Computed values

antiparallel WS2-on-MoS2 heterobilayer with AbA CbC stacking, registry given bottom first, anions in caps, strained to a shared lattice constant a, symmetric dual-gate FET doping, electronic T = 300 K, frozen ions by LDA (remark: not checked against measurements) → electronic free energy relative to AbA BaB stacking with 3×10¹³ electrons per cm² 28.85 meV per unit cell